| Formula | Case | Method | Remark | Quadrupole coupling C_Q of ¹¹⁵In [MHz] |
|---|---|---|---|---|
| low-density a-InGaZnO₄ (ρ = 5.24 g/cm³) | In atom (bonded to 4 O and 1 H; to 6 O without the defect; 2.21 Å from the defect) at an O vacancy holding two H (charge +2; as one H on metal and a hydroxyl; the missing O was bonded to 2 In and 2 Zn; nearest metals Zn at 1.9 Å, Zn at 2.0 Å, In at 2.3 Å, In at 2.7 Å and Ga at 3.5 Å) | HSE06 on r2SCAN geometries | such values missed their lab check, which had only other elements; a learned potential made the glass | 176 |